DFT results

[r2SCAN+rVV10] sphalerite-type AlN with Zn and Ti occupying 25% and 25% of the cation sublattice, respectively, zero pressure, one Al24Zn12Ti12N48 SQS (remark: not checked against measurements): lattice constant a = 4.471 Å
[HSE06-D3(BJ)//r2SCAN+rVV10] clean GaP(110), reaction Bi (adatom) + P (top layer) → Bi (top layer) + P (adatom) (an adatom's exchange into the top layer), 1.25 nm² cell (remark: not checked against measurements; a lower path may exist): activation barrier = 2.00 eV, reverse barrier = 0.86 eV
[CCSD(T)//PBE0-D3(BJ)] the gas-phase reaction SiMe3(OiPr) → SiHMe3 + Me2CO (remark: not checked against measurements): reaction enthalpy at 298 K = 157.5 kJ/mol
[r2SCAN] added Ru atom in organosilicate glass (SiCOH), methyl-to-silicon ratio 2:3, average of the lowest-energy sites of the cells (remark: not checked against measurements; the glass is a bond-switching model): transition level above valence band (+2/+1) = 0.99 eV, transition level above valence band (+1/0) = 2.43 eV, transition level above valence band (0/-1) = 4.80 eV